Ce3Mn2N6 in I4/mmm by PBEsol with Hubbard-I f levels → calculated gap in the Hubbard-I limit, where it is zero or a 4f level sets it 0.0 eV
Rb₂LiEuCl₆ in No. 225 by PBEsol with Hubbard-I f levels → calculated gap in the Hubbard-I limit, where it is zero or a 4f level sets it 2.3 eV
NpB₂ in No. 191 by PBEsol with Hubbard-I f levels → calculated gap in the Hubbard-I limit, where it is zero or a 4f level sets it 0.0 eV
EuBiThO5 in P4/nmm by PBEsol with Hubbard-I f levels → calculated gap in the Hubbard-I limit, where it is zero or a 4f level sets it 0.0 eV
NaEuMo₂O₈ in No. 12 by PBEsol with Hubbard-I f levels → calculated gap in the Hubbard-I limit, where it is zero or a 4f level sets it 3.5 eV
Sr2EuTaO6 in R-3 by PBEsol with Hubbard-I f levels → calculated gap in the Hubbard-I limit, where it is zero or a 4f level sets it 3.4 eV
Cs₂NaCeI₆ in No. 225 by PBEsol with Hubbard-I f levels → calculated gap in the Hubbard-I limit, where it is zero or a 4f level sets it 3.6 eV
U₂Rh₃Si₅ in No. 72 by PBEsol with Hubbard-I f levels → calculated gap in the Hubbard-I limit, where it is zero or a 4f level sets it 0.0 eV
CmTa₄C₅ in No. 12 by PBEsol with Hubbard-I f levels → calculated gap in the Hubbard-I limit, where it is zero or a 4f level sets it 0.0 eV
EuAsO4 in I41/a by PBEsol with Hubbard-I f levels → calculated gap in the Hubbard-I limit, where it is zero or a 4f level sets it 3.4 eV
EuScO₃ in No. 148 by PBEsol with Hubbard-I f levels → calculated gap in the Hubbard-I limit, where it is zero or a 4f level sets it 3.2 eV